* reaction Ru(C2H5)Cp(CO)2* → Ru(cyclo[CCHCHCHCH])(C2H5)(CO)2* + H* on Ru(10-11): rev-vdW-DF2 C–H distance in the transition state, breaking bond 1.50 Å, ν‡ (magnitude of the imaginary frequency, fixed slab) 929 cm^-1, total net Bader charge of the adsorbed species in the TS geometry -1.20 e, ΔE_ZPE‡ for the forward reaction -0.18 eV